DFT results

Task: estimate the r²SCAN result for Ga2PSb in R3m (on the lattice of In2PSb).
Answer: density of electronic states g(E) within roughly 0.2 eV on either side of the Fermi level 0.077 states/eV per atom

Task: estimate the WC result for ordered ZrW0.5Mo0.5N2 in Cm, no. 8 (remark: doubtful: the average over energy may be far from the value at the Fermi level itself, and can even change the other way).
Answer: density of electronic states g(E) within roughly 0.2 eV on either side of the Fermi level 0.315 states/eV per atom

Q: What does LDA give for ordered PdGe0.5Si0.5 in P2_1, no. 4 (under biaxial strain of -1.2% in the (001) plane)?
A: The density of electronic states g(E) within roughly 0.2 eV on either side of the Fermi level is 0.283 states/eV per atom.

Q: What does PBE give for CoCu in Cmme?
A: The density of electronic states g(E) within roughly 0.2 eV on either side of the Fermi level is 0.848 states/eV per atom, the mean Fermi speed is 3.583 10⁵ m/s, the spin polarisation near the Fermi level is -63.95 % and the largest local spin magnetic moment μ_spin is 1.732 μB.